Calculated properties

Ti₂WAl in No. 123 was studied in PBEsol (remark: without LO-TO splitting), where its highest optical phonon frequency at Γ equals 316 cm-1.

Within PBEsol, Hf2FeCo6 in C2/m (+3% biaxial strain in the (010) plane, other dimensions held) is found to have a magnetic moment of 0.94 μ_B/atom.

Within r2SCAN, Na₂MgGeS₄ in No. 121 is found to have a formation enthalpy of -1.16 eV atom⁻¹.

MgHgZn₂Se₂S₂ in No. 8 was studied in HSE06, where its B_0 equals 59 GPa.